DFT results

According to r2SCAN+rVV10 and r2SCAN, K2Se2 in P-62m has an effective LO phonon energy ħω_LO of 19 meV.

At the r2SCAN+rVV10 and r2SCAN level, SrLaPS in R3m shows an effective LO phonon energy ħω_LO of 36 meV.

At the r2SCAN+rVV10 and r2SCAN level, InSbS in C2/m shows an effective LO phonon energy ħω_LO of 32 meV.

At the r²SCAN level, Mg2ZnP2 in P3m1 shows an effective LO phonon energy ħω_LO of 38 meV.

According to r2SCAN+rVV10 and r2SCAN, InS in R-3m has an effective LO phonon energy ħω_LO of 38 meV.

At the r²SCAN level, YMgScS4 in Imma shows an effective LO phonon energy ħω_LO of 44 meV.

At the r²SCAN level, CaLaGa3S7 in P2_1 shows an effective LO phonon energy ħω_LO of 29 meV.

According to r2SCAN+rVV10 and r2SCAN, IrBr3 in C2/m has an effective LO phonon energy ħω_LO of 20 meV.